DFT results

ωB97M-V/SMD//B3LYP-D4 with no outer waters predicts that the monoanion [ZrCl2(OH)3(H2O)]⁻ in water solution (singlet with an octahedral ligand arrangement) has a lowest Zr–Cl Wiberg bond index of 0.55, a Zr–Cl Wiberg bond index (highest value) of 0.56, a lowest Zr–OH Wiberg bond index of 0.80, a WBI_max(Zr–OH) of 0.86 and a Wiberg bond index for Zr–O(aqua) of 0.27. TASK on r2SCAN+rVV10 geometries gives a shorted metal-ferroelectric-metal structure of Pca2_1 HfO2(001) with W(110) as top and bottom electrodes (8-cation-plane slab, tungsten in the bcc structure strained in plane to fit the ferroelectric, abrupt interfaces, no domain walls, polarization taken relative to the cubic CaF2-type phase) (remark: the same calculation in r2SCAN+rVV10 missed its lab check; includes any change in the interface's bonding) an electron barrier change ΔΦn upon polarization switching (away from the electrode minus toward it) of -0.32 eV. LAK on r2SCAN geometries gives an O atom (bonded to 1 Ga and 3 Zn; 2.95 Å from the defect) at interstitial H (charge -1; as H on metal; nearest metals Zn at 1.6 Å, Zn at 1.9 Å, Ga at 2.2 Å, Ga at 3.0 Å and Ga at 3.1 Å) in amorphous ternary oxide containing gallium and zinc in a mole ratio of 1 to 1 (remark: such values missed their lab check; a learned potential made the glass; usually not the lowest form at this charge) a NQCC C_Q for ¹⁷O of -3.51 MHz. HSE06 ΔSCF on r2SCAN geometries gives the Te_Si-H_i complex in diamond cubic Si (space group Fd-3m) (charge +1, atom: Si with 3 Si at 2.34 to 2.35 Å and 1 Te at 2.59 Å, 2.6 Å from the defect) (remark: such values missed their lab check; one k-point can split like atoms by about 0.3 eV; the frozen core may make Si's shifts 10 to 20% too large) a Si 2p BE shift vs. pristine crystal of 0.93 eV. rev-vdW-DF2 gives the band of the skeletal bend at N bonded to two C and Hf (mixed with the skeletal bend at Hf bonded to three N and O; rock of CH3 bonded to C; 2 modes per cell) at the reacting site after the step O-H* + Hf(NEtMe)4 → O-Hf(NEtMe)3* + HNEtMe on OH/H-terminated Ge(100)-(2×1) (one of each per dimer, all OH on the same side of the dimer row) (in-plane cell area of 1.3 nm²) (remark: not checked against measurements; the product may have lower forms) an IR intensity per cell from the dynamic dipole normal to the surface of 3.3 km/mol. HSE06 predicts that the Fe_Ga defect in beta-Ga2O3 (lowest-energy configuration for each charge state) (remark: the supercell may bias an open shell's anisotropy; not checked against measurements) has a hydrostatic strain-induced shift in formation energy for charge state q = 0 at ΔV/V = -1.5% of 31 meV, a hydrostatic strain-induced shift in formation energy for charge state q = 0 at ΔV/V = +1.5% of -30 meV, a change in defect formation energy at -2% biaxial strain in the (001) plane for charge state 0 of 56 meV, a change in defect formation energy at +2% biaxial strain in the (001) plane for charge state 0 of -60 meV, a ΔEf (q = 0) at -1% strain under uniaxial stress along [100] of 8 meV and a ΔEf (q = 0) at +1% strain under uniaxial stress along [100] of -8 meV. RPBE on r2SCAN geometries gives vacancy-assisted Ru migration in V2N (space group P-31m) (on the V sublattice, in a pair with one V vacancy) (remark: not checked against measurements) a solute–vacancy binding energy (positive = attractive) of 0.36 eV. HSE06 on r2SCAN geometries predicts that a Zn atom (bonded to 4 O; 3.42 Å from the defect) at interstitial H (charge -1; as a hydroxyl; nearest metals In at 2.7 Å, In at 2.8 Å, In at 2.9 Å, Ga at 2.9 Å and Zn at 3.1 Å) in amorphous In-Ga-Zn oxide (In:Ga:Zn = 3:1:1) (remark: such values missed their lab check; a learned potential made the glass; it may ionize in a larger cell; metals trap two of the electrons, and in HSE06 such forms are almost never as stable as charge +1; includes a lasting rearrangement of the glass) has a zinc-67 quadrupolar coupling C_Q of 35.3 MHz.